1. Ti2I3Br3 (Amm2, no. 38): HSE06+D3(BJ) (remark: doubtful) calculated lowest direct band-gap energy E_dir 1.297 eV
2. CH4N2Te (P21/c, no. 14): LDA calculated lowest direct band-gap energy E_dir 2.928 eV
3. C16H4F10N4 (P-1, no. 2): HSE06+D3(BJ) calculated lowest direct band-gap energy E_dir 3.429 eV
4. Al6Te2Se3S (P3m1): HSEsol calculated lowest direct band-gap energy E_dir 2.198 eV, directionally averaged hole effective mass (harmonic mean) 0.322 m₀